DFT results

cubic Li$_4$YLu$_3$Pt$_4$Ge$_4$ (P$\bar{4}$3m); r2SCAN; formation energy per atom: -0.91 eV/atom
orthorhombic GaAl$_2$P$_3$ (110) surface (Cmc2$_1$), 7.6 Å film; SCAN; ionization energy: 5.97 eV
tetragonal MoCuAl$_4$ (P4/mmm), substitutional Cr on the Mo site, 1 in 4; optB88-vdW (remark: doubtful); net spin magnetization integrated over the cell: 2.228 Bohr magnetons
TaVMoC2 (R3m), (11-20) surface, 7.6 Å film; HISS+SOC; workfunction: 3.84 eV
hexagonal MgScGa (P$\bar{6}$2m); LDA; DOS within ~0.2 eV of E$_F$: 0.255 states/eV per atom
monoclinic CuSnBiTe$_3$ (010) surface (P2$_1$/m), 8.5 Å film; PBEsol; E$_{vac}$ − E$_{CBM}$: 3.98 eV
SnSi3 (P-4m2), neutral Si vacancy (site 3 of 5), 24-atom cell; HSE06; theoretical E$_{LUMO}$ − E$_{HOMO}$: 0.000 eV; largest local spin magnetic moment μ$_{spin}$: 0.000 Bohr magnetons
tetragonal Sc$_2$NiIn (110) surface (P4/mmm), 4.5 Å film; MACE-MPA-0 (machine-learned potential); specific surface energy: 0.94 J m⁻²
orthorhombic ScPoBr (Pmmn), nanosheet, 1 layer; r2SCAN+D3(BJ); formation energy per atom: -1.50 eV/atom
rhombohedral LiCo$_2$IO$_6$ (R3); PBEsol; V/N: 9.7 Å3/atom
orthorhombic CuTiGe (010) surface (Pnma), 5.7 Å film; r2SCAN+SOC; workfunction: 4.45 eV
cubic CaLaPdAu (110) surface (F$\bar{4}$3m), 12.7 Å film; r2SCAN; average nearest-neighbour interatomic distance: 2.999 Å; extent of the slab's atomic coordinates along the surface normal: 10.46 Å; shortest interatomic distance d$_{min}$: 2.872 Å
monoclinic MgSnGe$_2$O$_6$ (001) surface (C2/c), 10.7 Å film; HSE06; specific surface energy: 0.72 J m⁻²
tetragonal MgHg$_2$Zn$_2$Te$_5$ (100) surface (I$\bar{4}$m2), 4.5 Å film; PBEsol; E$_{vac}$ − E$_{CBM}$: 3.64 eV
triclinic Hf$_2$Mo$_2$C$_3$ (P$\bar{1}$); r2SCAN; DOS within ~0.4 eV of E$_F$: 0.391 states/eV per atom
monoclinic NbVCo$_2$Ge$_2$ (Pm), neutral vanadium on the Nb site (site 4 of 4), 48-atom cell, from the pure elements; MACE-MPA-0 (machine-learned potential); formation energy E$_f$: 0.37 eV
monoclinic SnSi$_7$C$_2$ (Cm); r2SCAN; DOS within ~0.4 eV of E$_F$: 0.054 states/eV per atom
rhombohedral Ta$_4$Nb$_3$ (0001) surface (R$\bar{3}$m), 6.6 Å film; LDA; workfunction: 4.04 eV
rhombohedral CuGePSe (11$\bar{2}$0) surface (R3m), 13.4 Å film; r2SCAN; DOS within ~0.2 eV of E$_F$: 0.129 states/eV per atom
rhombohedral BaB$_2$GeO$_6$ (R$\bar{3}$); MACE-MPA-0 (machine-learned potential); K$_0$: 105 GPa
tetragonal Ti$_2$RuNi$_2$Al$_5$ (101) surface (P4/mmm), 5.7 Å film; PBEsol; specific surface energy: 2.41 J m⁻²
orthorhombic V$_6$W$_5$Mo (001) surface (Immm), 12.9 Å film; r2SCAN; specific surface energy: 3.14 J m⁻²
La2Cu4As3 (I-4m2); r2SCAN; V/N: 19.5 Å3/atom
monoclinic CrNi$_5$C$_2$N$_2$ (Cm); PBEsol; DOS within ~0.4 eV of E$_F$: 0.571 states/eV per atom